First-principles data

Formula  Symmetry  System  Method  Remark  Result  measured
Mo3NbS7Se  P3m1  -  DFT-PBE  -  DOS within ~0.4 eV of EF 0.197 states/eV per atom  -
MoSi6W2  C222  (001) slab, film thickness 19.8 Å  DFT-PBEsol  -  surface energy γ 2.3 J m-2  -
4H-CSi  -  (10-10) slab, H-terminated 10.7 Å slab  DFT-PBEsol  -  calculated band gap Eg 2.5 eV  bulk CSi (4H, P63mc): band gap 3.26 eV (below 5 K)
fcc Cu  -  (111) slab, film thickness 10.5 Å  DFT (LDA)  -  calculated band gap Eg 0.0 eV  bulk Cu (Fm-3m): band gap 0 eV (a metal, no gap)
AgCuAl  -  (100) film, about 8 Å thick  DFT (r2SCAN)  -  electron work function 4.1 eV  -
ordered SnMg0.75Cd0.25O2  -  2D sheet  WC  doubtful: it includes the strain energy of another functional's geometry  ΔHf -1.5 eV atom⁻¹  -
CuLiNbZr  Pmm2  (010) slab, film thickness 15.2 Å  DFT (LDA)  -  electron work function 3.7 eV  -
ordered HfSi0.5Ge0.5O4  P-1  -  TPSS  -  effective mass of electrons 0.59 m_0  -
TiPdSi2  Pmc21  (010) surface, 9.5 Å film  revPBE  -  DOS within ~0.2 eV of EF 0.542 states/eV per atom  -
ordered LuAl0.25Ga0.75O3  R3  -  hybrid DFT (HSE06)  doubtful: it includes the strain energy of another functional's geometry  enthalpy of mixing ΔH_mix from the R32 end members LuAlO3 and LuGaO3 -0.048 meV atom⁻¹  -
hexagonal MoTe2  -  2D sheet, 2 monolayers  DFT (LDA)  -  ionisation energy 5.0 eV  MoTe2 (P63/mmc): ionisation energy 4.9 eV ((0001) face, photoemission)
CuSe  Pmmn  2D sheet, 1 ML  DFT (LDA)  -  cleavage energy 0.3 J m-2  -